Simulation summary

Mg5Zn2O7 (R-3m) by a search for surface states (r2SCAN) => calculated combined extension of occupied and unoccupied surface states into the gap 0.45 eV, calculated in-gap extent of occupied surface states above the bulk VBM 0.08 eV, calculated band gap narrowing due to unoccupied surface states 0.37 eV
Nd3InSe6 (P2_12_12) by the study of doping limits (r2SCAN, against HSE06's band edges) => p-type Fermi-level pinning energy above the valence-band maximum 0.01 eV, n-type Fermi-level pinning position below the conduction band edge -0.26 eV
In5As3Te2 (P3m1) by r2SCAN+rVV10 => density 5.69 g/cm3, energy above the convex hull of competing phases 61 meV per atom, E_coh per atom 3.07 eV atom⁻¹, DOS at the Fermi level 0.04 per eV per atom
TeO2 (P2_1/c) by DFT-HSE06 => calculated band-gap energy 3.60 eV; vs measured: TeO2 (amorphous): optical gap = 3.79 eV (bulk glass)
La3Si4 (Immm) by DFT-r2SCAN => incompressibility 78 GPa
TlAt (Fm-3m), interstitial H by the study of a defect (r2SCAN, against HSE06's band edges) => mid-gap defect formation energy in the most favourable chemical-potential limit 2.12 eV
MoNiPd (Pmmn) by DFT-r2SCAN => shear modulus μ 101 GPa, Young's modulus E 266 GPa
(001) Ba3Hf5O13 surface (Pmma) by DFT-r2SCAN (remark: on (001), C next to Hf, H to O) => E_ads(dissociated CH4, adjacent fragments, r2SCAN) 0.95 eV